* F₂ on an initially clean (100) surface of MgO, coverage 0.71 per nm², reacted: split into 2 × F (on Mg), 1 F-F bond opened: r²SCAN+rVV10 shortest bond length between an F atom of the adsorbate and an Mg atom of the surface 1.97 angstrom